Computed values

Within mBEEF, CaCuAs in P-6m2 is found to have a calculated energy gap of 0.00 eV. Within DFT-r2SCAN, W_Ga in D019 Mn3Ga (site fraction 1/6) (remark: not the ground state; doubtful) is found to have a length of lattice vector a of 5.481 Å, a lattice parameter c of 4.447 Å, an average distance from the dopant site to its 12 nearest neighbors of 2.717 Å and a ΔV_atom/V_atom of 0.337 %. Within MGGAC, ScCo2NiC in P4/mmm, No. 123 is found to have an electronic DOS in a window of about ±0.4 eV centered on the Fermi energy of 0.617 states/eV per atom. Hf2Sn in I4/mcm, No. 140 was studied in DFT-PBEsol, where its shear modulus (VRH average) equals 68.93 GPa, its Hill Young's modulus EH equals 174.6 GPa, its elastic constant C11 equals 199.2 GPa, its elastic constant C12 equals 92.83 GPa, its elastic constant C13 equals 73.39 GPa and its elastic constant C33 equals 246.5 GPa. Within DFT-PBEsol, neutral v_W in TaW2 in I4/mmm, No. 139 (27-atom host supercell, W-rich regime) is found to have an E_form of 4.19 eV. A (110) film of MgGeO3 (about 8 Å thick) was studied in DFT-HSE06, where its EA equals 3.72 eV. Within rVV10, Ga_Al (next to 3 Ag, 5 Al and 5 Cu) in AgCu2Al5 in Cm, No. 8 (site fraction 1/15) is found to have an electronic DOS in a window of about ±0.4 eV centered on the Fermi energy of 0.290 states/eV per atom. A (10-11)-oriented film of ZrB2 (~13 Å thick) was studied in v2-sregTM, where its workfunction equals 4.17 eV.